| Crystal | Symmetry | Theory | Calculated VBM–CBM gap [eV] |
|---|---|---|---|
| orthorhombic Cd3SSe2 | #71 | TPSS | 0.00 |